First-principles data

| Formula | System | Functional | Remark | Result |
|---|---|---|---|---|
| amorphous In-Ga-O with In:Ga = 1:5 | In atom (bonded to 5 O; 3.87 Å from the defect) at an O vacancy holding two H (charge +2; as one H on metal and a hydroxyl; the missing O was bonded to 3 Ga; nearest metals Ga at 1.9 Å, Ga at 2.2 Å, Ga at 2.3 Å, In at 3.5 Å and Ga at 3.7 Å) | LAK on r2SCAN geometries | such values missed their lab check, which had only other elements; a learned potential made the glass | ¹¹⁵In C_Q -290 MHz |
| amorphous In-Zn-O with In:Zn = 5:1 | In atom (neighbours O at 2.16, 2.16, 2.24, 2.25 and 2.34 Å; H at 1.87 Å; nearest metal Zn at 3.15 Å; 1.87 Å from the defect) at an O vacancy holding two H (charge 0; as two H on metals; the missing O was bonded to 3 In; nearest metals In at 1.8 Å, In at 2.2 Å, In at 2.3 Å, In at 3.1 Å and In at 3.3 Å) | LAK on r2SCAN geometries | such values missed their lab check, which had only other elements; a learned potential made the glass; includes a lasting rearrangement of the glass | ¹¹⁵In C_Q 176 MHz; electric field gradient asymmetry parameter 0.35 |
| In₂O₃ in the amorphous phase | In atom (bonded to 5 O; to 6 O without the defect; 3.04 Å from the defect) at interstitial H (charge +1; as a hydroxyl; nearest metals In at 2.5 Å, In at 2.6 Å, In at 2.7 Å, In at 2.8 Å and In at 3.0 Å) | r²SCAN | such values missed their lab check, which had only other elements; a learned potential made the glass | ¹¹⁵In C_Q -127 MHz; electric field gradient asymmetry parameter 0.81 |
| a-InGaZnO (In:Ga:Zn = 5:1:3) | In atom (with a share of the trapped electrons; neighbours O at 2.07, 2.17, 2.21 and 2.23 Å; nearest metal Zn at 3.04 Å; 1.83 Å from the defect) at an O vacancy with one H 3.8 Å away (charge -1; as H on metal; the missing O was bonded to 1 Ga and 2 Zn; the metals nearest to the vacant site are In at 1.6 Å, In at 1.8 Å, Zn at 1.9 Å, Zn at 3.5 Å and In at 3.6 Å) | r²SCAN | such values missed their lab check, which had only other elements; a learned potential made the glass; it may ionize in a larger cell; metals trap two of the electrons, and in HSE06 such forms are almost never as stable as charge +1 | ¹¹⁵In C_Q -299 MHz; electric field gradient asymmetry parameter 0.38 |
| amorphous In-Ga-O with In:Ga = 3:1 | In atom (bonded to 5 O at 2.06 to 2.27 Å), pristine, quenched model 6 | HSE06 on r2SCAN geometries | such values missed their lab check, which had only other elements; a learned potential made the glass | ¹¹⁵In C_Q 375 MHz |
| amorphous In-Ga-O with In:Ga = 2:1 | In atom (bonded to 6 O at 2.10 to 2.26 Å), pristine, quenched model 4 | HSE06 on r2SCAN geometries | such values missed their lab check, which had only other elements; a learned potential made the glass | ¹¹⁵In C_Q -168 MHz |
| a-InGaZnO (In:Ga:Zn = 2:1:3) | In atom (with a share of the trapped electrons; neighbours O at 2.18, 2.24, 2.30 and 2.30 Å; nearest metal Zn at 3.05 Å; 1.75 Å from the defect) at an O vacancy (charge 0; the missing O was bonded to 2 In and 1 Zn; nearest metals In at 1.7 Å, In at 2.2 Å, Zn at 2.4 Å, In at 3.0 Å and In at 3.1 Å) | HSE06 on r2SCAN geometries | such values missed their lab check, which had only other elements; a learned potential made the glass | ¹¹⁵In C_Q -200 MHz; electric field gradient asymmetry parameter 0.53 |
| amorphous In-Ga-O with In:Ga = 1:1 | In atom (bonded to 4 O at 2.03 to 2.20 Å), pristine, quenched model 6 | HSE06 on r2SCAN geometries | such values missed their lab check, which had only other elements; a learned potential made the glass; the sign means little, as η is near 1 | ¹¹⁵In C_Q 209 MHz |
| a-InGaZnO (In:Ga:Zn = 3:1:1) | In atom (bonded to 5 O; 3.61 Å from the defect) at an O vacancy with one H 3.9 Å away (charge +1; as H on metal; the missing O was bonded to 1 In and 3 Zn; the metals nearest to the vacant site are Zn at 2.0 Å, Zn at 2.1 Å, Zn at 2.4 Å, In at 2.5 Å and In at 3.0 Å) | r²SCAN | such values missed their lab check, which had only other elements; a learned potential made the glass | ¹¹⁵In C_Q 237 MHz; electric field gradient asymmetry parameter 0.85 |
| amorphous In-Zn-O with In:Zn = 2:1 | In atom (bonded to 4 O and 1 H; to 5 O without the defect; 1.92 Å from the defect) at an O vacancy holding one H (charge -1; as H on metal; the missing O was bonded to 2 In and 2 Zn; nearest metals Zn at 1.8 Å, In at 1.8 Å, Zn at 2.3 Å, In at 2.3 Å and Zn at 3.3 Å) | r²SCAN | such values missed their lab check, which had only other elements; a learned potential made the glass; the structure isn't a minimum in HSE06; it may ionize in a larger cell; metals trap two of the electrons, and in HSE06 such forms are almost never as stable as charge +1 | ¹¹⁵In C_Q 263 MHz; electric field gradient asymmetry parameter 0.30 |
| a-InGaZnO (In:Ga:Zn = 10:1:1) | In atom (with a share of the trapped electrons; neighbours O at 2.15, 2.16, 2.17 and 2.39 Å; nearest metal In at 2.96 Å; 2.18 Å from the defect) at an O vacancy holding one H (charge -1; as H on metal; the missing O was bonded to 3 In; nearest metals In at 1.8 Å, In at 2.2 Å, In at 2.2 Å, In at 2.9 Å and In at 3.6 Å) | LAK on r2SCAN geometries | such values missed their lab check, which had only other elements; a learned potential made the glass; it may ionize in a larger cell; metals trap two of the electrons, and in HSE06 such forms are almost never as stable as charge +1; the sign means little, as η is near 1 | ¹¹⁵In C_Q -174 MHz; electric field gradient asymmetry parameter 0.92 |
| amorphous phase of InGaZnO₄ (3 K/ps quench) | In atom (bonded to 4 O; to 5 O without the defect; 2.40 Å from the defect) at an O vacancy holding one H (charge +1; as H on metal; the missing O was bonded to 2 In and 2 Zn; nearest metals Zn at 1.9 Å, In at 2.0 Å, Zn at 2.3 Å, In at 2.4 Å and Ga at 3.4 Å) | r²SCAN | such values missed their lab check, which had only other elements; a learned potential made the glass | ¹¹⁵In C_Q 343 MHz; electric field gradient asymmetry parameter 0.76 |
| a-InGaZnO (In:Ga:Zn = 3:2:1) | In atom (bonded to 6 O; 3.39 Å from the defect) at an O vacancy (charge +2; the missing O was bonded to 1 In and 2 Ga; nearest metals In at 2.3 Å, Ga at 2.3 Å, Ga at 2.4 Å, In at 2.9 Å and In at 3.4 Å) | HSE06 on r2SCAN geometries | such values missed their lab check, which had only other elements; a learned potential made the glass; includes a lasting rearrangement of the glass | ¹¹⁵In C_Q -86 MHz |
| a-InGaZnO (In:Ga:Zn = 2:3:1) | In atom (bonded to 5 O; 2.62 Å from the defect) at interstitial H (charge -1; as a hydroxyl; nearest metals In at 2.6 Å, Ga at 2.8 Å, In at 2.9 Å, Ga at 3.0 Å and In at 3.1 Å) | r²SCAN | such values missed their lab check, which had only other elements; a learned potential made the glass; metals trap two of the electrons, and in HSE06 such forms are almost never as stable as charge +1; includes a lasting rearrangement of the glass | ¹¹⁵In C_Q 162 MHz; electric field gradient asymmetry parameter 0.13 |
| amorphous In-Zn-O with In:Zn = 1:2 | In atom (bonded to 5 O; 3.65 Å from the defect) at an O vacancy holding one H (charge -1; as H on metal; the missing O was bonded to 3 Zn; nearest metals Zn at 1.7 Å, Zn at 1.7 Å, Zn at 2.8 Å, Zn at 3.1 Å and In at 3.1 Å) | LAK on r2SCAN geometries | such values missed their lab check, which had only other elements; a learned potential made the glass; it may ionize in a larger cell; metals trap two of the electrons, and in HSE06 such forms are almost never as stable as charge +1; includes a lasting rearrangement of the glass; the sign means little, as η is near 1 | ¹¹⁵In C_Q -274 MHz |
| a-InGaZnO (In:Ga:Zn = 5:1:6) | In atom (bonded to 5 O; 3.82 Å from the defect) at an O vacancy with one H 2.5 Å away (charge -1; as H on metal; the missing O was bonded to 2 In and 2 Zn; the metals nearest to the vacant site are In at 1.6 Å, In at 1.9 Å, In at 2.5 Å, Zn at 2.5 Å and Zn at 2.8 Å) | HSE06 on r2SCAN geometries | such values missed their lab check, which had only other elements; a learned potential made the glass; it may ionize in a larger cell; metals trap two of the electrons, and in HSE06 such forms are almost never as stable as charge +1; includes a lasting rearrangement of the glass | ¹¹⁵In C_Q 246 MHz |
| amorphous In-Ga-Zn oxide (In:Ga:Zn = 4:1:1) | In atom (bonded to 6 O; 3.90 Å from the defect) at an O vacancy holding one H (charge +1; as H on metal; the missing O was bonded to 4 In; nearest metals In at 2.1 Å, In at 2.3 Å, In at 2.5 Å, In at 2.6 Å and Ga at 3.3 Å) | r²SCAN | such values missed their lab check, which had only other elements; a learned potential made the glass | ¹¹⁵In C_Q -165 MHz; electric field gradient asymmetry parameter 0.86 |
| a-InGaZnO (In:Ga:Zn = 2:1:1) | In atom (bonded to 6 O; 3.50 Å from the defect) at an O vacancy with one H 2.6 Å away (charge -1; as H on metal; the missing O was bonded to 2 In and 2 Zn; the metals nearest to the vacant site are Zn at 1.6 Å, In at 1.9 Å, In at 2.1 Å, Zn at 2.5 Å and Zn at 3.5 Å) | LAK on r2SCAN geometries | such values missed their lab check, which had only other elements; a learned potential made the glass; metals trap two of the electrons, and in HSE06 such forms are almost never as stable as charge +1 | ¹¹⁵In C_Q 169 MHz |
| a-InGaZnO (In:Ga:Zn = 1:3:2) | In atom (bonded to 5 O; to 6 O without the defect; 3.11 Å from the defect) at interstitial H (charge +1; as a hydroxyl; nearest metals Ga at 2.4 Å, Ga at 2.5 Å, Ga at 2.5 Å, Zn at 2.6 Å and In at 3.1 Å) | r²SCAN | such values missed their lab check, which had only other elements; a learned potential made the glass | ¹¹⁵In C_Q -359 MHz; electric field gradient asymmetry parameter 0.70 |
| amorphous In-Zn-O with In:Zn = 1:1 | In atom (bonded to 5 O; 3.20 Å from the defect) at an O vacancy with one H 2.2 Å away (charge -1; as H on metal; the missing O was bonded to 2 In and 1 Zn; the metals nearest to the vacant site are In at 1.6 Å, In at 1.8 Å, Zn at 2.3 Å, In at 3.2 Å and In at 3.3 Å) | HSE06 on r2SCAN geometries | such values missed their lab check, which had only other elements; a learned potential made the glass; the structure isn't a minimum in HSE06; it may ionize in a larger cell; metals trap two of the electrons, and in HSE06 such forms are almost never as stable as charge +1 | ¹¹⁵In C_Q 310 MHz |
| amorphous In-Ga-O with In:Ga = 1:2 | In atom (bonded to 5 O at 2.09 to 2.22 Å), pristine, quenched model 8 | r²SCAN | such values missed their lab check, which had only other elements; a learned potential made the glass | ¹¹⁵In C_Q -190 MHz; electric field gradient asymmetry parameter 0.79 |